Computed values

When tetragonal copper nitroprusside (CuFeC5N6O) ((001) in-plane biaxial strain of -1.2%) is calculated with WC, the calculated E_gap is 0.96 eV.

When cubic RuCuZn2 intermetallic (space group Fm-3m, cubic) is calculated with PET-MAD-S 1.6 (machine-learned potential), the heat of formation is -0.10 eV atom⁻¹.